Compound & Space group & System & Functional & Remark & Workfunction [eV] \\
\hline
SbSeCl & - & N incorporated on the Se sublattice (N_Se) in a sheet, 1 out of 10 & r²SCAN & - & 6.23 \\
FeRh2Sn & I4/mmm & (100) surface, 4.1 Å film & SOGGA & - & 4.60 \\
Fe3Si (triiron silicide) & No. 194 & (0001) surface, t_film = 8.1 Å & rVV10 & - & 4.98 \\
ordered Mn2Ga0.5Al2.5 & No. 12 & (100) surface, t_film = 5.9 Å & r2SCAN+rVV10 & - & 4.40 \\
Ti3Ni2 & P4/mmm & (110) surface, 8.4 Å film & HSE06 & - & 3.97 \\
Ti2Nb2CN3 & C2/m & (010) surface, 4.6 Å film & HSE06 & - & 3.47 \\
Hf2Ni2Ga & - & (101)-oriented film, roughly 12 angstroms thick, using the ordered phase's crystallographic axes, outermost nickel atoms replaced by iron & r²SCAN & doubtful & 3.43 \\
InGaSeTe & - & Bi substituting for Se in a sheet, 1 in 9 & PBEsol+D3(BJ) & doubtful & 5.37 \\
Sc6SiSe3S2 & No. 12 & (010) surface, t_film = 16.8 Å & PBEsol & - & 3.03 \\
NiAsS & Pca21 & (010) surface, 11.2 Å film & HSE06 & doubtful: a label or description may not fit the structure that was computed & 5.10 \\
ordered SrPtGa0.5Al0.5 & No. 72 & (110) surface, t_film = 11.4 Å & PBEsol & - & 3.14 \\
LaNiRuGe2 & No. 119 & (100) surface, t_film = 12.2 Å & SOGGA & - & 3.71 \\
BaAg2Zn2 & No. 139 & (100) surface, t_film = 9.4 Å & r2SCAN+SOC & - & 3.22 \\
Pt2Au & No. 139 & (110) surface, t_film = 9.9 Å & HSE06 & - & 5.60 \\
Zr2Zn3 & No. 63 & (001) surface, t_film = 4.2 Å & r²SCAN & - & 3.93 \\
LaRhNiP2 & No. 129 & (100) surface, t_film = 8.1 Å & HSE06 & - & 3.96 \\